α-quartz SiO2(0001) with 9.7 geminal silanols per nm², after 6.3 exchanges per nm² of OH for F, one impact of a neutral 50 eV Ar atom, incident along the normal, aimed at a point 0.1 Å from the highest Si atom, on a line that passes 1.10 Å from F 0.1 Å above the top and 1.50 Å from O 0.4 Å below the top, slab at 0 K, depths below the host's highest atom, negative above it by r2SCAN molecular dynamics (remark: one trajectory, not a mean) => distance between the projectile and the closest atom at time 0.8 fs 3.24 Å, distance between the projectile and the closest atom at time 5 fs 2.64 Å, distance between the projectile and the closest atom at time 9.2 fs 2.08 Å, distance between the projectile and the closest atom at time 13.6 fs 1.65 Å, distance between the projectile and the closest atom at time 18.6 fs 1.67 Å, distance between the projectile and the closest atom at time 22.2 fs 1.48 Å
clean Cu(111), one impact of a neutral 50 eV Ar atom, incident at 75° from the normal, on a line that passes 1.76 Å from Cu at the top and 1.16 Å from Cu at the top, slab at 0 K, depths below the host's highest atom, negative above it by r2SCAN molecular dynamics (remark: one trajectory, not a mean) => distance between the projectile and the closest atom at time 26 fs 3.09 Å, distance between the projectile and the closest atom at time 30.1 fs 2.86 Å, distance between the projectile and the closest atom at time 59.8 fs 2.15 Å, distance between the projectile and the closest atom at time 67.6 fs 1.75 Å, distance between the projectile and the closest atom at time 85.8 fs 2.24 Å, distance between the projectile and the closest atom at time 115.8 fs 3.07 Å